Computed values

According to DFT-r2SCAN, solute Au atoms in trigonal divanadium nitride (V$_{2}$N) (P$\bar{3}$1m) (chemical-potential range limited by precipitation of the pure elements or by vacancies forming spontaneously, without other compounds as competing phases) (remark: not checked against measurements) has an equilibrium activation energy of diffusion as an interstitial, from its most stable site (V-rich) of 4.12 eV and an equilibrium activation energy of diffusion as an interstitial, from its most stable site (N-rich) of 5.76 eV. At the PBEsol on r2SCAN geometries level, solute Ru atoms in orthorhombic rhodium silicide (RhSi) (Pnma) (chemical-potential range limited by precipitation of the pure elements or by vacancies forming spontaneously, without other compounds as competing phases) (remark: not checked against measurements) shows an equilibrium activation energy of diffusion as an interstitial, from its most stable site (Rh-rich) of 4.00 eV and an equilibrium activation energy of diffusion as an interstitial, from its most stable site (Si-rich) of 5.77 eV. At the DFT-r2SCAN level, dissolved Zn in Mo2C (Pbcn) (rich limits set by the pure elements or spontaneous vacancies, ignoring other compounds) (remark: not checked against measurements) shows an equilibrium activation energy of diffusion as an interstitial, from its most stable site (Mo-rich) of 4.33 eV and an equilibrium activation energy of diffusion as an interstitial, from its most stable site (C-rich) of 4.58 eV. At the RPBE on r2SCAN geometries level, solute Sn atoms in hexagonal niobium disilicide (NbSi$_{2}$) (P6$_{2}$22) (chemical-potential range limited by precipitation of the pure elements or by vacancies forming spontaneously, without other compounds as competing phases) (remark: not checked against measurements) shows an equilibrium activation energy of diffusion as an interstitial, from its most stable site (Nb-rich) of 5.85 eV and an equilibrium activation energy of diffusion as an interstitial, from its most stable site (Si-rich) of 5.06 eV. According to DFT-r2SCAN, solute Ge atoms in hexagonal molybdenum monocarbide (MoC) (P$\bar{6}$m2) (chemical-potential range limited by precipitation of the pure elements or by vacancies forming spontaneously, without other compounds as competing phases) (remark: not checked against measurements) has an equilibrium activation energy of diffusion as an interstitial, from its most stable site (Mo-rich) of 5.32 eV and an equilibrium activation energy of diffusion as an interstitial, from its most stable site (C-rich) of 4.89 eV. According to optB86b-vdW on r2SCAN geometries, solute Nb atoms in cubic titanium mononitride (TiN) (Fm$\bar{3}$m) (chemical-potential range limited by precipitation of the pure elements or by vacancies forming spontaneously, without other compounds as competing phases) (remark: not checked against measurements; this route is in doubt) has an equilibrium activation energy of diffusion as an interstitial, from its most stable site (Ti-rich) of 11.31 eV and an equilibrium activation energy of diffusion as an interstitial, from its most stable site (N-rich) of 13.83 eV. At the optB86b-vdW on r2SCAN geometries level, dissolved Ga in HfC (Fm-3m) (rich limits set by the pure elements or spontaneous vacancies, ignoring other compounds) (remark: not checked against measurements) shows an equilibrium activation energy of diffusion as an interstitial, from its most stable site (Hf-rich) of 6.48 eV and an equilibrium activation energy of diffusion as an interstitial, from its most stable site (C-rich) of 5.08 eV. At the optB86b-vdW on r2SCAN geometries level, solute Mn atoms in orthorhombic iridium monosilicide (IrSi) (Pnma) (chemical-potential range limited by precipitation of the pure elements or by vacancies forming spontaneously, without other compounds as competing phases) (remark: not checked against measurements) shows an equilibrium activation energy of diffusion as an interstitial, from its most stable site (Ir-rich) of 2.66 eV and an equilibrium activation energy of diffusion as an interstitial, from its most stable site (Si-rich) of 3.95 eV. According to DFT-r2SCAN, solute Cu atoms in orthorhombic zirconium disilicide (ZrSi$_{2}$) (Cmcm) (chemical-potential range limited by precipitation of the pure elements or by vacancies forming spontaneously, without other compounds as competing phases) (remark: not checked against measurements) has an equilibrium activation energy of diffusion as an interstitial, from its most stable site (Zr-rich) of 3.64 eV and an equilibrium activation energy of diffusion as an interstitial, from its most stable site (Si-rich) of 2.85 eV. According to optB86b-vdW on r2SCAN geometries, solute Ga atoms in cubic hafnium mononitride (HfN) (Fm$\bar{3}$m) (chemical-potential range limited by precipitation of the pure elements or by vacancies forming spontaneously, without other compounds as competing phases) (remark: not checked against measurements; this route is in doubt) has an equilibrium activation energy of diffusion as an interstitial, from its most stable site (Hf-rich) of 8.48 eV and an equilibrium activation energy of diffusion as an interstitial, from its most stable site (N-rich) of 9.52 eV. At the RPBE on r2SCAN geometries level, dissolved Rh in HfB2 (P6/mmm) (rich limits set by the pure elements or spontaneous vacancies, ignoring other compounds) (remark: not checked against measurements; may not be converged with the cell's size; this route is in doubt) shows an equilibrium activation energy of diffusion as an interstitial, from its most stable site (Hf-rich) of 8.13 eV and an equilibrium activation energy of diffusion as an interstitial, from its most stable site (B-rich) of 9.32 eV. According to PBEsol on r2SCAN geometries, solute Zn atoms in orthorhombic titanium disilicide (TiSi$_{2}$) (Cmcm) (chemical-potential range limited by precipitation of the pure elements or by vacancies forming spontaneously, without other compounds as competing phases) (remark: not checked against measurements) has an equilibrium activation energy of diffusion as an interstitial, from its most stable site (Ti-rich) of 6.00 eV and an equilibrium activation energy of diffusion as an interstitial, from its most stable site (Si-rich) of 4.99 eV. According to DFT-r2SCAN, solute Li atoms in cubic niobium metal (Nb) (Im$\bar{3}$m) (remark: this method missed its lab check; this route is in doubt) has an equilibrium activation energy of diffusion as an interstitial, from its most stable site of 1.95 eV. According to DFT-r2SCAN, solute Nb atoms in tetragonal molybdenum disilicide (MoSi$_{2}$) (I4/mmm) (chemical-potential range limited by precipitation of the pure elements or by vacancies forming spontaneously, without other compounds as competing phases) (remark: not checked against measurements; may not be converged with the cell's size; this route is in doubt) has an equilibrium activation energy of diffusion as an interstitial, from its most stable site (Mo-rich) of 8.60 eV and an equilibrium activation energy of diffusion as an interstitial, from its most stable site (Si-rich) of 10.01 eV. At the optB86b-vdW on r2SCAN geometries level, solute Ge atoms in trigonal tungsten semicarbide (W$_{2}$C) (P$\bar{3}$1m) (chemical-potential range limited by precipitation of the pure elements or by vacancies forming spontaneously, without other compounds as competing phases) (remark: not checked against measurements) shows an equilibrium activation energy of diffusion as an interstitial, from its most stable site (W-rich) of 2.93 eV and an equilibrium activation energy of diffusion as an interstitial, from its most stable site (C-rich) of 3.01 eV. At the optB86b-vdW on r2SCAN geometries level, solute Na atoms in cubic trinickel silicide (Ni$_{3}$Si) (Pm$\bar{3}$m) (chemical-potential range limited by precipitation of the pure elements or by vacancies forming spontaneously, without other compounds as competing phases) (remark: not checked against measurements) shows an equilibrium activation energy of diffusion as an interstitial, from its most stable site (Ni-rich) of 5.13 eV and an equilibrium activation energy of diffusion as an interstitial, from its most stable site (Si-rich) of 4.95 eV.